With r²SCAN+rVV10, we obtain for C15 Cr2Zr (remark: doubtful: the average over energy may be far from the value at the Fermi level itself, and can even change the other way) a DOS within ~0.4 eV of E_F of 0.804 states/eV per atom.
With hybrid DFT (HSE06), we obtain for F substituting for O (site 3 of 3) in Rb2LiAsO4 (Cmc21) (1 in 24) an a-axis lattice constant of 5.851 angstrom, a b lattice parameter of 11.98 angstrom, a unit-cell parameter c of 7.894 angstrom, a mean distance between the dopant and its 2 nearest neighbours of 2.171 angstrom and a lattice volume change on a per-atom basis of 1.258 %.
Calculations on strontium indate (SrIn2O4) (#227) with DFT-LDA (remark: doubtful: it includes the strain energy of another functional's geometry) yield an E_f of -2.23 eV/atom.
With r²SCAN+D3(BJ), we obtain for BiSbSeTe2 (#10) a theoretical band-gap energy of 0.32 eV.
With DFT (PBEsol), we obtain for a neutral In antisite on the Ba site in barium indium phosphide BaInP (#129) (24-atom host supercell, chemical potentials taken from the elemental phases) a formation enthalpy of 2.75 eV.
Calculations on the (110) face of Ba2Zn intermetallic (#139) (5.7 Å thick film) with DFT-LDA yield a DOS within ~0.2 eV of E_F of 1.119 states/eV per atom.
Calculations on a neutral Zr vacancy defect in Zr2InAl intermetallic (#123) (32-atom supercell) with DFT (PBEsol) (remark: doubtful: the average over energy may be far from the value at the Fermi level itself, and can even change the other way) yield a DOS within ~0.4 eV of E_F of 0.680 states/eV per atom.
With DFT (r2SCAN), we obtain for a neutral Ga antisite on the Sn site in Ga5AlSn intermetallic (#123) (28-atom host supercell, chemical potentials taken from the elemental phases) a formation enthalpy of -0.03 eV.
With DFT (r2SCAN), we obtain for Sn substituting for Ge (5-fold site) in Y2Cu4AlGe3 (C222) (1 in 9) an a-axis lattice constant of 5.716 angstrom, a b lattice parameter of 5.721 angstrom, a unit-cell parameter c of 10.35 angstrom, a mean distance between the dopant and its 5 nearest neighbours of 2.559 angstrom and a lattice volume change on a per-atom basis of 1.785 %.
With DFT (r2SCAN), we obtain for Ba6Mg2In intermetallic (#69) a DOS within ~0.4 eV of E_F of 0.997 states/eV per atom.
With B3LYP, we obtain for La replacing Y (site 2 of 4) in yttrium scandium indium nitride Y4Sc3InN8 (#44) (1 in every 8 substituted) (remark: doubtful: the cells may differ in a second way, such as a distortion that only some of them made, so their differences needn't come from the stated change) a theoretical largest E_g near the Fermi energy of 2.067 eV and a theoretical HOMO-LUMO gap of 2.067 eV.
Calculations on a neutral P vacancy (site 3 of 4) in Al2PAs (P1) (32-atom cell) with DD-RSH-CAM yield a theoretical largest E_g near the Fermi energy of 0.588 eV and a theoretical HOMO-LUMO gap of 0.000 eV.
Calculations on ZrPtIn intermetallic (#216) with DFT-LDA (remark: doubtful: the average over energy may be far from the value at the Fermi level itself, and can even change the other way) yield a DOS within ~0.4 eV of E_F of 1.224 states/eV per atom.
Calculations on aluminum oxide chloride (AlOCl) (#29) with r²SCAN+rVV10 yield an electron effective mass of 0.48 m_e.
With hybrid DFT (HSE06), we obtain for a nanosheet of germanium(II) oxide (GeO) (#44) (2-layer stack) a theoretical band-gap energy of 3.44 eV.
With hybrid DFT (HSE06), we obtain for the (010) Cd3SSeTe surface (#9) (11.3 Å thick film) a theoretical band-gap energy of 2.01 eV.
With DFT (PBEsol), we obtain for CoPd2Ni4 intermetallic (#160) a lowest optical phonon frequency at Γ (imaginary shown as negative) of 56.84 cm⁻¹.
Calculations on Ag2SSe5Ta2 (#8) with DFT-LDA yield a theoretical band-gap energy of 0.00 eV.
Calculations on BaGa4O7 (C2/c) with DFT (r2SCAN) yield an E_f of -2.29 eV/atom.
With DFT (PBEsol), we obtain for a neutral Ag vacancy defect in niobium silver tin carbide Nb4AgSnC2 (#187) (32-atom host supercell, chemical potentials taken from the elemental phases) a formation enthalpy of 1.85 eV.
With r²SCAN+D4, we obtain for As4GaIn4N (#82) (remark: doubtful: the gap is so narrow that the bands may be crossed or inverted) a theoretical direct gap E_g,dir of 0.069 eV.
With DFT-LDA, we obtain for a slab cut parallel to the (001) plane of CoPt intermetallic (~7 Å thick, outermost Pt replaced by Ni) a magnetization M of 1.18 Bohr magnetons per atom.
Calculations on Al3As5Ga6Sb3Te (#143) (widely separated impurity pair) with DFT (r2SCAN) yield a d_min(Te–Te) of 7.819 angstrom.
With r²SCAN+rVV10, we obtain for the (100) face of barium yttrium oxide BaY2O2 (#139) (7.9 Å thick film) a work function φ of 2.42 eV.